First-principles data

compound & case & functional & remark & result \\
\hline
non-crystalline In–Ga–Zn oxide with [In]:[Ga]:[Zn] = 5:1:6 & O atom (bonded to 1 In and 3 Zn; 3.38 Å from the defect) at interstitial H (charge -1; as H on metal; nearest metals Zn at 1.7 Å, In at 1.9 Å, Zn at 2.2 Å, Zn at 3.3 Å and In at 3.5 Å) & r²SCAN & such values missed their lab check; a learned potential made the glass; usually not the lowest form at this charge & nuclear quadrupole coupling constant C_Q of ¹⁷O 2.72 MHz; electric field gradient asymmetry parameter 0.84 \\
non-crystalline In–Ga–Zn oxide with [In]:[Ga]:[Zn] = 1:2:1 & O atom (bonded to 1 In, 1 Ga and 2 Zn at 1.96 to 2.11 Å), quenched, defect-free, sample ID 8 & HSE06 on r2SCAN geometries & such values missed their lab check; a learned potential made the glass & nuclear quadrupole coupling constant C_Q of ¹⁷O -1.17 MHz \\